Computed values

hybrid DFT (HSE06) gives Y2O2ClBr in P4mm (remark: doubtful: it relaxed to a cell whose proportions differ from the given one's by over 8%) a volume of 20.5 Å³/atom.